{"compound": "(001)-oriented SrIrO3/P4mm-BaTiO3/SrIrO3 heterostructure with SrO-terminated electrodes under short-circuit boundary conditions", "system": "17 cation planes thick, ending in TiO2, cubic perovskite SrIrO3 strained to fit the film, abrupt single-domain model, planes counted from the interface that the polarization points away from", "method": "r²SCAN+rVV10", "remark": "not checked against measurements", "out-of-plane component of the cation–anion relative polar displacement for cation layer 7 [Å]": 0.10, "out-of-plane component of the cation–anion relative polar displacement for cation layer 8 [Å]": 0.08, "out-of-plane component of the cation–anion relative polar displacement for cation layer 9 [Å]": 0.10, "out-of-plane component of the cation–anion relative polar displacement for cation layer 10 [Å]": 0.08, "out-of-plane component of the cation–anion relative polar displacement for cation layer 11 [Å]": 0.10, "out-of-plane component of the cation–anion relative polar displacement for cation layer 12 [Å]": 0.08}